DFT results

We ran r2SCAN+rVV10 on a slab model of the antipolar orthorhombic Pbca HfO$_{2}$ (100) surface (free-standing, 6 cation layers) (indexed on a 10.0 × 5.2 × 5.0 Å cell, with 1 × (O replaced by 2 F) on each face per 26 Å² cell) (remark: not checked against measurements) and found that its surface stress f along the 5.04 Å cell axis (f > 0 for tension) is -1.50 N/m, its surface stress σ$_{s}$ perpendicular to the 5.04 Å cell vector (negative if compressive) is 0.64 N/m and its magnitude of the surface shear stress along the 5.04 Å cell edge is 0.00 N/m. When a free-standing (100) film of 7 cation layers cut from polar orthorhombic (Pca21) Hf0.5Zr0.5O2 (polar axis c, Hf and Zr in alternate planes, bare) is calculated with r2SCAN+rVV10 (remark: not checked against measurements), the surface stress f along the 5.04 Å cell axis (f > 0 for tension) is 1.14 N/m, the surface stress σ$_{s}$ perpendicular to the 5.04 Å cell vector (negative if compressive) is 0.98 N/m and the magnitude of the surface shear stress along the 5.04 Å cell edge is 0.21 N/m.